Computed values

Formula	Space group	System	Theory	Remark	Work function [eV]	measured
NbRh5	-	(100) film, about 8 Å thick, with Hf for the outermost Nb	r2SCAN	-	4.61	-
Al4MoTi	Imma	(001)-oriented surface, 12.1-Å-thick slab	LDA	-	4.40	-
Pd3W	Pmmn	(100)-oriented surface, 6.8-Å-thick slab	r2SCAN+SOC	-	5.03	-
Cu2MgSrZn2	P-3m1	(11-20)-oriented surface, 6.4-Å-thick slab	PBEsol	-	3.56	-
NbGe	-	(001) film, about 10 Å thick, with Ti for the outermost Nb	r2SCAN	-	4.02	-
AlLa2Pt	R3m	(11-20)-oriented surface, 11.3-Å-thick slab	optPBE-vdW	-	3.43	-
BLa2Pd6	R-3m	(0001)-oriented surface, 20.5-Å-thick slab	HSEsol	-	3.90	-
GeSbTe3	-	point defect As_Ge in a sheet, As doping level: 14.3%	PBEsol	doubtful	4.84	-
Nb2Ru	P-3m1	(10-10)-oriented surface, 11.7-Å-thick slab	r2SCAN	-	3.86	-
HfSi4Ti	Pmma	(110)-oriented surface, 7.6-Å-thick slab	r2SCAN+SOC	-	4.25	-
Hf4ZrC2N3	C2/m	(100) surface, 18.6 Å film	r2SCAN	-	3.75	-
manganese metal (Mn)	P63/mmc	(0001)-oriented surface, 5.9-Å-thick slab	vdW-DF3-opt1	-	5.32	Mn (I-43m): work function 3.83 eV (average of many determinations)